crystal; case; method; remark; result
atomic C adsorbed on Rh(111); -; r2SCAN+rVV10//rev-vdW-DF2; "the same calculation in rev-vdW-DF2 missed its lab check; the slab's lower magnetic state isn't used"; E_f (vs. CH4(g), H2(g)) 1.40 eV
Ru(PF2) on the (0001) surface of ruthenium; -; rev-vdW-DF2; this method missed its lab check; energy of formation from Ru(s), HF(g), PH3(g) and H2(g) -1.40 eV
fluorine interstitial (F_i) in a-InGaZnO4 quenched at a rate of 3 K/ps; at a site where it rests at charge -1 as a fluoride ion, with F bonded to Zn at 2.09 Å, Ga at 2.13 Å, In at 2.32 Å, Fermi level at the conduction band minimum, against ½F2; HISS; "a learned potential made the glass; not checked against measurements; one site in one model"; E_f (q = -1) -3.59 eV
atomic O adsorbed on Mo(110) precovered with 1.1 C6H6 per nm²; 1.75 nm² cell; optB88-vdW//rev-vdW-DF2; the same calculation in rev-vdW-DF2 missed its lab check on clean surfaces; E_f (vs. H2O(g), H2(g)) -1.95 eV
H_ad on the Si-terminated tetragonal MoSi2(112) slab already carrying Si adatoms at an areal density of 4.8 nm⁻²; supercell area of 1.24 nm²; RPBE//rev-vdW-DF2; the same calculation in rev-vdW-DF2 missed its lab check on clean surfaces; "energy of formation from H2(g) -0.42 eV; shift in adsorption energy vs. the clean surface (positive if weaker) 0.05 eV"
SiHF2 on the (111) surface of iridium; -; rev-vdW-DF2; this method missed its lab check; reaction energy to form it from the gases HF, SiH4 and H2 -3.74 eV